Simulation summary

monoclinic HfZr5C4 (No. 12), (100) facet, film 20.8 angstroms in thickness
functional: r2SCAN meta-GGA
mean nearest-neighbor separation: 2.268 angstrom
slab thickness between the outermost nuclei: 18.64 angstrom
minimum nearest-neighbour distance: 2.198 angstrom

tetragonal CdHg2ZnTe4 (No. 115), neutral Te interstitial (Te_i), 32-site supercell, all Δμ = 0 relative to the elemental phases
functional: r2SCAN meta-GGA
defect formation energy: 1.6 eV

wurtzite CdSe (P63mc)
functional: r2SCAN50
theoretical width of the largest electronic gap close to E_F: 3.972 eV
theoretical electronic gap between occupied and empty levels: 3.972 eV
expt.: band gap 1.74 eV (α, 298 K)

monoclinic In3Ga2AlN3As3 (No. 8)
functional: BEEF-vdW
D(E) averaged from about 0.4 eV below to about 0.4 eV above E_F: 0.163 states/eV per atom
Ga5AlN3As3–In5AlN3As3 mixing energy (P31m endmembers as reference): -80.94 meV atom⁻¹

rhombohedral Mg4RhAu2Ag (No. 166), (11-20) facet, film 4.5 angstroms in thickness
functional: HSE06 hybrid DFT
remark: doubtful: it includes the strain energy of another functional's geometry
surface energy per unit area: 1.0 J m⁻²

orthorhombic TiNi2 (No. 69)
functional: r2SCAN meta-GGA
D(E) averaged from about 0.4 eV below to about 0.4 eV above E_F: 0.873 states/eV per atom

cubic Ti2NbIn (No. 225), substitutional Mn on the Ti site (Mn_Ti), on 1 of 16 sublattice sites
functional: r2SCAN meta-GGA
remark: doubtful: the cells may be in different spin or electronic states, so their differences needn't come from the stated change
lattice parameter a: 6.607 angstrom
average bond length at the dopant site (8 nearest neighbors): 2.833 angstrom
relative variation of the volume per atom: 0.558 %

ZrTeS4, neutral Te antisite on the Zr site (Te_Zr) in a sheet, periodic cell with 36 atoms
functional: TM
ionization potential (IP): 6.1 eV

tetragonal Nb4Ru5Zn (No. 123), (110) facet, film 8.9 angstroms in thickness
functional: DFT (PBEsol)
work function: 4.6 eV

tetragonal PtPd9Bi2 (No. 123), neutral Pd vacancy (V_Pd) (site 3 of 4), periodic cell with 24 atoms
functional: r2SCAN meta-GGA
average nearest-neighbor outward relaxation at the defect site: -0.027 angstrom
maximum displacement of a host atom from its unrelaxed position: 0.056 angstrom

tetragonal Ti2Ni2Ga (No. 127)
functional: DFT (PBEsol)
elastic modulus C33: 241.4 GPa
elastic modulus C44: 82.14 GPa
Poisson's ratio (Hill): 0.307
longitudinal sound velocity v_l (polycrystalline): 6.132 km s⁻¹
transverse elastic wave velocity in the polycrystal: 3.239 km s⁻¹
Debye temperature Θ_D from the average sound velocity: 453.3 K

LaGa (Cmcm)
functional: PET-OMAD-S (machine-learned potential)
ΔH_f: -0.6 eV per atom

hexagonal WMo3Se6Te2 (No. 187), neutral W antisite on the Mo site (W_Mo) (site 1 of 2), 36-site supercell, all Δμ = 0 relative to the elemental phases
functional: OFR2
remark: doubtful: it includes the strain energy of another functional's geometry
defect formation energy: 0.4 eV

orthorhombic Ti3Fe5RuSi3 (No. 44)
functional: r2SCAN meta-GGA
volume: 12 Å3/atom

tetragonal Au5Ag4Al (No. 123), (110) facet, film 8.3 angstroms in thickness
functional: HSE06 hybrid DFT
theoretical band gap: 0.0 eV

tetragonal SnInO4 (No. 119), substitutional Ga on the Sn site (Ga_Sn), on 1 of 5 sublattice sites
functional: DFT (PBEsol)
ΔE_sub: 1.9 eV

cubic K2MnH6 (No. 225), (110) facet, film 11.4 angstroms in thickness
functional: MS0
conduction band minimum below the vacuum level: 2.8 eV

MgBe2Zn2S5 (R3m)
functional: DD-r2SCANH
theoretical width of the largest electronic gap close to E_F: 4.654 eV
theoretical electronic gap between occupied and empty levels: 4.654 eV

triclinic Ag7Cu2 (No. 2), (100) facet, film 9.3 angstroms in thickness
functional: mTASK
remark: doubtful
work function: 3.5 eV

tetragonal Ir3CuZn4 (No. 139), (100) facet, film 8.4 angstroms in thickness
functional: DFT (PBEsol)
theoretical band gap: 0.0 eV

trigonal Li14MnCuO9 (No. 143)
functional: N12
remark: doubtful: it includes the strain energy of another functional's geometry
ΔH_f: -1.6 eV per atom

RuIrPd (P3m1), neutral Ir vacancy (site 1 of 2), 54-atom cell, from the pure elements
functional: optPBE-vdW
remark: doubtful: it includes the strain energy of another functional's geometry
defect formation energy: 1.7 eV

NaOsF6 (C2)
functional: HSE06 hybrid DFT
net magnetic moment μ: 0.4 Bohr magnetons per atom

tetragonal ZrTiCoPd (No. 99), (110) facet, film 8.3 angstroms in thickness
functional: HISS
remark: doubtful: it includes the strain energy of another functional's geometry
surface energy per unit area: 1.8 J m⁻²

TiMo3S5Se3 (Cm), Sb substituting for Mo (site 3 of 3), 1 in 6
functional: r2SCAN+D3(BJ)
D(E) averaged from about 0.4 eV below to about 0.4 eV above E_F: 0.278 states/eV per atom

orthorhombic chromium disilicide (CrSi2) (No. 70)
functional: LAK
remark: doubtful: the gap is so narrow that the bands may be inverted
average electron effective mass: 0.48 m_0
expt.: CrSi2 (C40, P6222): electron mass 20.2 m_e (density-of-states)

cubic potassium hexaboride (KB6) (No. 221), substitutional Cl on the B site (Cl_B), on 1 of 24 sublattice sites
functional: DFT (PBEsol)
ΔE_sub: 0.8 eV

Tl2HgSiTe4 (I-42m), (001) surface, 10.5 Å film
functional: HSE06 hybrid DFT
remark: doubtful: it includes the strain energy of another functional's geometry
surface energy per unit area: 0.5 J m⁻²

rhombohedral Ba2MgAu6Si (No. 166), (11-20) facet, film 6.7 angstroms in thickness
functional: r2SCAN meta-GGA
remark: doubtful
D(E) averaged from about 0.2 eV below to about 0.2 eV above E_F: 0.224 states/eV per atom

ReAl12 (Im-3)
functional: HSE06 hybrid DFT
remark: doubtful: it includes the strain energy of another functional's geometry
ΔH_f: -0.2 eV per atom

trigonal Ru3Co6Cu5 (No. 156)
functional: PET-OMat-S (machine-learned potential)
G_VRH: 81.95 GPa
E_Hill: 213.0 GPa
elastic modulus C11: 311.9 GPa
elastic modulus C12: 134.1 GPa
elastic modulus C13: 99.95 GPa
elastic modulus C33: 305.4 GPa

tetragonal HfZrZn2 (No. 123)
functional: r2SCAN+SOC
theoretical electronic gap between occupied and empty levels: 0.000 eV